Calculated properties

Compound & Symmetry & Case & Functional & Remark & Result & experiment \\
\hline
monoclinic ordered AlP0.8Sb0.2 & Cm & Zn-on-Al substitution (site 5 of 5), 1 in every 25 substituted & r2SCAN+rVV10 & - & substitution energy 0.66 eV & - \\
SnCo3Ge2 & P6/mmm & Zn substituting for Sn, 1 in 6 & PBEsol & - & electronic density of states near the Fermi level (within about 0.4 eV) 0.740 states/eV per atom & - \\
trigonal SrVZnF6 (11-20) surface & P312 & 8.1 Å thin film & PBEsol & - & max. atomic spin moment ms 2.353 μB & - \\
orthorhombic OsOCl2 & Immm & sheet, N = 2 layers & rVV10 & - & electronic density of states near the Fermi level (within about 0.2 eV) 0.234 states/eV per atom & - \\
AlB2-type molybdenum diboride & - & Nb-on-Mo substitution, 25% Nb-doped & revTPSS & - & electronic density of states near the Fermi level (within about 0.4 eV) 0.446 states/eV per atom & - \\
Cu4Zn5 & I4/mmm & - & r2SCAN & - & E_f -0.08 eV per atom & - \\
tetragonal CaMgY2 & P4mm & W-on-Ca substitution, 1 in every 8 substituted & PET-OMAD-S (machine-learned potential) & - & substitution energy 2.94 eV & - \\
trigonal Cu2FeAlO4 (11-20) surface & P-3m1 & 7.0 Å thin film & HSE06 & - & max. atomic spin moment ms 4.137 μB & - \\
rhombohedral aluminum carbide & - & As-on-C substitution (5-fold site), 1 in every 27 substituted & TM & doubtful: it includes the strain energy of another functional's geometry & substitution energy 2.82 eV & - \\
Cs2NaTiCl6 & - & (110) film, about 11 Å thick & HSE06 & doubtful & calculated band gap Eg 1.99 eV & - \\
orthorhombic ordered Mg0.4Zn0.6S & Imm2 & neutral Zn vacancy defect (site 2 of 2), cell size N_atoms = 30 & HSE06 & - & calculated largest Eg near the Fermi energy 2.953 eV; calculated energy of the lowest unoccupied state relative to the highest occupied state 0.000 eV; total spin moment ms of the cell 2 μB; max. atomic spin moment ms 0.293 μB & - \\
rhombohedral LaAuO (11-20) surface & R-3m & 10.1 Å thin film & PBEsol & - & calculated minimum direct energy gap 0.933 eV & - \\
La2C2O & - & (010) film, around 9 Å in thickness, indices relative to the ordered structure's axes, outermost C exchanged for N & HSE06 & - & calculated band gap Eg 0.00 eV & - \\
TaWMo2 & Imm2 & (010) surface, 9.0 Å film & r2SCAN+SOC & doubtful: it includes the strain energy of another functional's geometry & surface energy γ 3.13 J/m2 & - \\
ZrNi2In5 & I4/mmm & (100) surface, 6.5 Å film & SevenNet-l3i5 (machine-learned potential) & - & surface energy γ 0.78 J/m2 & - \\
ordered Hf0.75Ti0.25P & - & (11-20) film, thickness ~7 Å, As replacing the outermost P atoms & PBEsol+DMFT & - & largest screened d-shell local moment in the paramagnetic phase 0.268 μB; largest unscreened (instantaneous) d-shell local moment 1.622 μB; quasiparticle mass renormalization 1.100 & - \\
Al2O3 & Pbcn & Pd substituting for Al, 1 in 16 & r2SCAN+D3(BJ) & - & total spin moment ms of the cell 1 μB; max. atomic spin moment ms 0.581 μB & - \\
tetragonal Hf4Fe & I4/m & - & PET-OMat-S (machine-learned potential) & - & elastic modulus C11 156.6 GPa; elastic modulus C12 85.86 GPa; elastic modulus C13 77.02 GPa; elastic modulus C33 186.1 GPa; elastic modulus C44 36.13 GPa & - \\
tetragonal MnCo2Si & P4/mmm & Al-on-Si substitution, 1 in every 8 substituted & r2SCAN & - & substitution energy 0.07 eV & - \\
monoclinic Ca3Zn8In3 & C2/m & Ga-on-In substitution (8-fold site), 1 in every 6 substituted & LDA & - & electronic density of states near the Fermi level (within about 0.4 eV) 0.388 states/eV per atom & - \\
In2S2Se & - & neutral Se vacancy defect in a sheet, cell size N_atoms = 35 & LDA & - & work function φ 5.49 eV & - \\
tetragonal Mn3Co5Ni2 (110) surface & P4/mmm & 6.9 Å thin film & BEEF-vdW & not the ground state & electronic density of states near the Fermi level (within about 0.2 eV) 1.072 states/eV per atom; spin polarisation in the vicinity of the Fermi level -49.25 %; max. atomic spin moment ms 3.868 μB & - \\
zinc-blende CdSe & F-43m & Sn substituting for Se, 1 in 16 & HSE06 & doubtful & calculated largest Eg near the Fermi energy 0.516 eV & undoped CdSe (sphalerite, F-43m): band gap = 1.7 eV (300 K, direct) \\
hexagonal aluminum monoselenide & P63mc & sheet, N = 2 layers & HSE06@PBE & - & E_vac − E_CBM 3.65 eV & - \\